DFT results

Crystal; Case; Theory; Remark; Result
amorphous-phase Ga2O3; "Ga atom (bonded to 4 O; 3.38 Å from the defect) at an O vacancy (charge 0; the missing O was bonded to 3 Ga; nearest metals Ga at 1.5 Å, Ga at 1.6 Å, Ga at 2.1 Å, Ga at 3.2 Å and Ga at 3.4 Å)"; HSE06 on r2SCAN geometries; "such values missed their lab check; a learned potential made the glass"; ⁷¹Ga quadrupolar coupling constant C_Q 20.4 MHz
amorphous Ga-Zn oxide (Ga:Zn = 5:1); "Ga atom (bonded to 4 O; 2.64 Å from the defect) at an O vacancy (charge +2; the missing O was bonded to 3 Ga and 1 Zn; nearest metals Zn at 2.3 Å, Ga at 2.4 Å, Ga at 2.5 Å, Ga at 2.6 Å and Ga at 3.2 Å)"; LAK on r2SCAN geometries; "such values missed their lab check; a learned potential made the glass; includes a lasting rearrangement of the glass"; ⁷¹Ga quadrupolar coupling constant C_Q 26.2 MHz
amorphous In-Ga mixed oxide with a molar In-to-Ga ratio of 1:5; "Ga atom (bonded to 4 O; 3.30 Å from the defect) at interstitial H (charge +1; as a hydroxyl; nearest metals Ga at 2.3 Å, In at 2.6 Å, Ga at 2.7 Å, In at 2.9 Å and In at 2.9 Å)"; r²SCAN; "such values missed their lab check; a learned potential made the glass; the sign means little, as η is near 1"; "⁷¹Ga quadrupolar coupling constant C_Q 17.3 MHz; electric-field-gradient (EFG) asymmetry η 0.94"
amorphous Ga-Zn mixed oxide with a molar Ga-to-Zn ratio of 2:1; "Ga atom (with a share of the trapped electrons; neighbours O at 1.84, 1.92 and 1.99 Å; nearest metal Ga at 2.52 Å; 3.95 Å from the defect) at interstitial H (charge -1; as a hydroxyl; nearest metals Ga at 2.4 Å, Ga at 2.5 Å, Ga at 2.6 Å, Ga at 2.8 Å and Zn at 3.0 Å)"; r²SCAN; "such values missed their lab check; a learned potential made the glass; metals trap two of the electrons; includes a lasting rearrangement of the glass"; "⁷¹Ga quadrupolar coupling constant C_Q -29.6 MHz; electric-field-gradient (EFG) asymmetry η 0.74"